Calculated properties

## FeNa2Br4 (#65)
r2SCAN+rVV10 results
largest single-site spin moment (m_max): 3.642 μ_B

## SiBiTe3, neutral Te-on-Bi antisite in a sheet, 30-atom cell
HSE06 results
electron affinity: 4.01 eV

## Cu6Au5Pt (#71), (001) face, 5.9 Å thin film
HSE06 results
mean density of states in a window of roughly ±0.2 eV centred on E_F: 0.217 states/eV per atom

## In8Ag3Au (#221)
r2SCAN+SOC results
remark: doubtful: it includes the strain energy of another functional's geometry
E_form: -0.12 eV atom⁻¹

## Ti2ZrHfS4Se4 (#12)
rev-vdW-DF2 results
E_form: -1.37 eV atom⁻¹

## InAl2NP2 (I-4m2), (100) surface, 5.6 Å film
TASK results
ionisation energy: 4.58 eV

## CuNiSr2Sb2 (#187), cobalt-on-nickel substitution, site fraction 1/4
SevenNet-l3i5 (machine-learned potential) results
ΔE_sub: 0.85 eV

## FeCsF4 (#57), barium-on-cesium substitution, site fraction 1/4
PBEsol results
remark: not the ground state
ΔE_sub: -3.23 eV